First-principles data

Crystal & System & Theory & Remark & Surface-normal component of the infrared intensity per cell [km/mol] \\
\hline
(101) surface of α-cristobalite SiO2 with 4.9 Q³ silanols/nm² & band of the Si-O stretch of OH bonded to Ru and Si (mixed with the bend of CH bonded to two C and Ru; one mode per cell) at the reacting site before the step O-Ru(C5H5)* + H2O + H2O → O-Ru(OH)* + CpH + H2O (earlier: RuCp2 binds at O-H and loses Cp as CpH), lateral cell size 1.6 nm² & PBEsol & not checked against measurements & 59 \\